orthorhombic CrGaO4(011) surface in Cmcm, orthorhombic
functional: r2SCAN
remark: perhaps lowered by a distortion
γ_surf: 0.47 J/m²

orthorhombic Sc3Gd2Rb5O10(310) surface in Cmcm, orthorhombic
functional: r2SCAN+rVV10
γ_surf: 0.92 J/m²

tetragonal Re2CaO8(100) surface in I-4, tetragonal
functional: r2SCAN
γ_surf: 0.36 J/m²

tetragonal Ti3GeO8(101) surface in P-4m2, tetragonal
functional: r2SCAN
γ_surf: 0.83 J/m²

orthorhombic TiO2(001) surface in Pbca, orthorhombic
functional: r2SCAN
γ_surf: 1.16 J/m²
experimental value: TiO2 (rutile, P42/mnm): mean surface energy = 2.2 J/m² (surface enthalpy)

cubic In12Ag6Pd8IrRhLi4(331) surface in F-43m, cubic
functional: r2SCAN+rVV10
γ_surf: 1.12 J/m²

monoclinic RaN2O6(100) surface in P2_1/m, monoclinic
functional: r2SCAN+rVV10
γ_surf: 0.24 J/m²

LaAl3C3 in P63/mmc, (20-21) surface
functional: r2SCAN+rVV10
γ_surf: 1.66 J/m²

tetragonal Al2GaFe5(211) surface in I4/mmm, tetragonal
functional: r2SCAN
γ_surf: 2.04 J/m²

Al2VO4 in Imma, (001) surface
functional: r2SCAN
γ_surf: 1.67 J/m²

Ba9Sn4O17 in I-4, (110) surface, another cut
functional: r2SCAN
γ_surf: 0.82 J/m²

cubic AlAg3O4(100) surface in P-43n, cubic
functional: r2SCAN
γ_surf: 0.69 J/m²

monoclinic AlBiS2(31-1) surface in P2/c, monoclinic
functional: r2SCAN
γ_surf: 0.42 J/m²

monoclinic PaThSe4(001) surface in P2/m, monoclinic
functional: r2SCAN+D4
γ_surf: 0.10 J/m²

monoclinic BiLaO4(110) surface in P2/c, monoclinic
functional: r2SCAN
remark: may be polar
γ_surf: 0.93 J/m²

tetragonal ZnCs3Cl5(112) surface in I4/mcm, tetragonal
functional: r2SCAN
γ_surf: 0.19 J/m²

cubic MoLiCsO4(111) surface
functional: r2SCAN+rVV10
remark: may be polar
γ_surf: 0.48 J/m²

orthorhombic Ru2Cr2La3SrO12(411) surface in Pmc2_1, orthorhombic
functional: r2SCAN
γ_surf: 1.45 J/m²

KBa3Al5SiO12Te in P2, (011) surface
functional: r2SCAN
γ_surf: 0.93 J/m²

tetragonal Cu4Os2Ba2P5(001) surface in I4/mmm, tetragonal
functional: r2SCAN
γ_surf: 0.74 J/m²

tetragonal AgW3V5Ti(001) surface in P4/nmm, tetragonal
functional: PBEsol
γ_surf: 1.27 J/m²

orthorhombic Ga3CdY2Ge(111) surface in Cmcm, orthorhombic
functional: r2SCAN
γ_surf: 0.93 J/m²

orthorhombic InPO4(021) surface in Pnma, orthorhombic
functional: r2SCAN
remark: perhaps lowered by a distortion
γ_surf: 0.81 J/m²

SrHfZrOs3PtAl2 in Pmmn, (001) surface
functional: PBEsol
γ_surf: 0.41 J/m²

cubic SnGa3Ag4Sc8(321) surface in Pm-3m, cubic
functional: PBEsol
γ_surf: 1.43 J/m²

orthorhombic PtLa2C(021) surface in Cmcm, orthorhombic
functional: r2SCAN
γ_surf: 0.77 J/m²

orthorhombic BeZnSe2(120) surface in Pna2_1, orthorhombic
functional: r2SCAN
γ_surf: 0.43 J/m²

orthorhombic YLiGeSe4(010) surface in Pnma, orthorhombic
functional: r2SCAN+rVV10
γ_surf: 0.53 J/m²

tetragonal Mo3Lu2O12(201) surface in P-42_1m, tetragonal
functional: r2SCAN
γ_surf: 0.50 J/m²

tetragonal PdZnSe2(101) surface in P4_2/mmc, tetragonal
functional: r2SCAN
remark: may be polar
γ_surf: 0.57 J/m²

orthorhombic CuRb2As(100) surface in Cmcm, orthorhombic
functional: r2SCAN+rVV10
γ_surf: 0.31 J/m²

trigonal Al2Ni2Si(01-12) surface in P-3m1, trigonal, no spin
functional: r2SCAN
γ_surf: 1.65 J/m²